First-principles data

With HSE06 on r2SCAN geometries, we obtain for an ordered alloy formed by replacing 1 out of every 8 Si atoms with B in Si (Fd-3m) (neutral Si7B supercell, space group P-43m, uniaxial tension along [111], all other stress components relaxed) (remark: on a coarse k-mesh that may miss the band edges) a band gap at the r2SCAN peak stress (highest occupied to lowest unoccupied level, zero if the solute adds carriers) of 0.00 eV.

With HSE06 on r2SCAN geometries, we obtain for an ordered alloy formed by replacing 1 out of every 6 Al atoms with B in AlN (P63mc) (wurtzite phase, neutral Al5BN6 cell with P31m symmetry, under uniaxial tensile stress in the [0001] direction) (remark: on a coarse k-mesh that may miss the band edges) a band gap at the r2SCAN peak stress (highest occupied to lowest unoccupied level, zero if the solute adds carriers) of 5.17 eV.

With r2SCAN, we obtain for the Σ7 (321)[-111] symmetric tilt grain boundary in diamond-cubic C (remark: from thin grains and few k-points, so it can be tenths of an eV off; the cell has a built-in field) a calculated band-gap energy of 4.04 eV.